orthorhombic Sc2S3 (scandium(III) sulfide) (Fddd, no. 70), calcium dopant on a scandium site (Ca_Sc) / a hydrogen-like model (on r²SCAN's band mass) (remark: a hydrogen-like estimate) / defect's acceptor level, above the valence-band top: 0.02 eV / defect's deepest level, from the nearer band edge: 0.02 eV
orthorhombic Al4O7Sn (Pmn21, no. 31), copper dopant on a tin site (Cu_Sn) / r²SCAN, against HSE06's band edges / defect's acceptor level, above the valence-band top: 1.77 eV / defect's deepest level, from the nearer band edge: 1.77 eV
rhombohedral AlPSeZn (R3m, no. 160), arsenic dopant on a selenium site (As_Se) / r²SCAN, against HSE06's band edges / defect's acceptor level, above the valence-band top: 0.73 eV / defect's deepest level, from the nearer band edge: 0.73 eV
tetragonal ordered ZnSn0.5Si0.5P2 (I-4, no. 82), indium dopant on a silicon site (In_Si) / r²SCAN, against HSE06's band edges / defect's acceptor level, above the valence-band top: 0.17 eV / defect's deepest level, from the nearer band edge: 0.17 eV
beta-Si3N4 (P63/m), In on Si's site / r²SCAN, against HSE06's band edges / defect's acceptor level, above the valence-band top: 1.05 eV / defect's deepest level, from the nearer band edge: 1.05 eV / peak of the defect's emission: 3.94 eV / defect's classical barrier to capture: 5.00 eV
SnNbO4 (Cm), interstitial Se / r²SCAN, against HSE06's band edges / defect's acceptor level, above the valence-band top: 1.35 eV / defect's deepest level, from the nearer band edge: 0.55 eV
Ge3Si13 (P1), Zn on Ge's site / r²SCAN, against HSE06's band edges / defect's acceptor level, above the valence-band top: 0.14 eV / defect's deepest level, from the nearer band edge: 0.41 eV
BeZnGe2As4 (I-42m), In on Ge's site / a hydrogen-like model (on r²SCAN's band mass) (remark: a hydrogen-like estimate) / defect's acceptor level, above the valence-band top: 0.02 eV / defect's deepest level, from the nearer band edge: 0.02 eV
tetragonal ordered BeSn0.5Ge0.5As2 (I-4, no. 82), iron dopant on a tin site (Fe_Sn) / r²SCAN, against HSE06's band edges / defect's acceptor level, above the valence-band top: 0.11 eV / defect's deepest level, from the nearer band edge: 0.30 eV
Ba3TaAs3O (Pnma), Ge on As's site / r²SCAN+rVV10, against HSE06's band edges / defect's acceptor level, above the valence-band top: 0.78 eV / defect's deepest level, from the nearer band edge: 0.78 eV / peak of the defect's emission: 0.65 eV / defect's classical barrier to capture: 0.50 eV
monoclinic AsBiTe3 (P21/m, no. 11), iron dopant on a bismuth site (Fe_Bi) / r²SCAN+rVV10, against HSE06's band edges / defect's acceptor level, above the valence-band top: 0.50 eV / defect's deepest level, from the nearer band edge: 0.37 eV
MgZn2Se3 (Cc), Cu on Zn's site / r²SCAN, against HSE06's band edges / defect's acceptor level, above the valence-band top: 1.46 eV / defect's deepest level, from the nearer band edge: 1.32 eV
rhombohedral Ag3NO3Se (R3c, no. 161), chlorine interstitial (Cl_i) / r²SCAN, against HSE06's band edges / defect's acceptor level, above the valence-band top: 0.90 eV / defect's deepest level, from the nearer band edge: 0.90 eV
tetragonal BiC3CoO3 (I41/amd, no. 141), boron dopant on a carbon site (B_C) / r²SCAN+rVV10, against HSE06's band edges / defect's acceptor level, above the valence-band top: 0.67 eV / defect's deepest level, from the nearer band edge: 0.67 eV / peak of the defect's emission: 1.26 eV / defect's classical barrier to capture: 1.28 eV
rhombohedral ordered Mg0.5Hg0.5Se0.5S0.5 (R3m, no. 160), fluorine interstitial (F_i) / a hydrogen-like model (on r²SCAN+rVV10's band mass) (remark: a hydrogen-like estimate) / defect's acceptor level, above the valence-band top: 0.06 eV / defect's deepest level, from the nearer band edge: 0.06 eV
Ag3SbS4 (Pmn21), Ag vacancy / a hydrogen-like model (on r²SCAN's band mass) (remark: a hydrogen-like estimate) / defect's acceptor level, above the valence-band top: 0.09 eV / defect's deepest level, from the nearer band edge: 0.09 eV
orthorhombic O9Pb3Ti2Zr (Pmm2, no. 25), indium dopant on a titanium site (In_Ti) / a hydrogen-like model (on r²SCAN's band mass) (remark: a hydrogen-like estimate) / defect's acceptor level, above the valence-band top: 0.00 eV / defect's deepest level, from the nearer band edge: 0.00 eV
orthorhombic PbS (lead sulfide) (Cmcm, no. 63), oxygen interstitial (O_i) / r²SCAN+rVV10, against HSE06's band edges / defect's acceptor level, above the valence-band top: 1.07 eV / defect's deepest level, from the nearer band edge: 0.54 eV
β-copper(I) thiocyanate (P63mc, no. 186), selenium dopant on a sulfur site (Se_S) / r²SCAN, against HSE06's band edges / defect's acceptor level, above the valence-band top: 2.21 eV / defect's deepest level, from the nearer band edge: 0.99 eV
chalcopyrite copper aluminum ditelluride, palladium dopant on an aluminum site (Pd_Al) / r²SCAN, against HSE06's band edges / defect's acceptor level, above the valence-band top: 0.81 eV / defect's deepest level, from the nearer band edge: 0.83 eV
rhombohedral ordered Sn0.2Ge0.8Te0.8Se0.2 (R3m, no. 160), silver dopant on a tin site (Ag_Sn) / a hydrogen-like model (on r²SCAN's band mass) (remark: a hydrogen-like estimate) / defect's acceptor level, above the valence-band top: 0.00 eV / defect's deepest level, from the nearer band edge: 0.00 eV
orthorhombic BaO16Ta6 (Amm2, no. 38), manganese dopant on a tantalum site (Mn_Ta) / r²SCAN, against HSE06's band edges / defect's acceptor level, above the valence-band top: 0.66 eV / defect's deepest level, from the nearer band edge: 1.41 eV
monoclinic ordered CdGeAs0.5P1.5 (C2, no. 5), carbon dopant on a phosphorus site (C_P) / a hydrogen-like model (on r²SCAN's band mass) (remark: a hydrogen-like estimate) / defect's acceptor level, above the valence-band top: 0.02 eV / defect's deepest level, from the nearer band edge: 0.02 eV
rhombohedral O6RhSc3 (R-3, no. 148), scandium vacancy (V_Sc) / r²SCAN, against HSE06's band edges / defect's acceptor level, above the valence-band top: 1.16 eV / defect's deepest level, from the nearer band edge: 1.89 eV
tetragonal ordered Mg0.25Cd0.5Zn0.25Se (I-4, no. 82), potassium dopant on a cadmium site (K_Cd) / r²SCAN+rVV10, against HSE06's band edges / defect's acceptor level, above the valence-band top: 0.78 eV / defect's deepest level, from the nearer band edge: 0.78 eV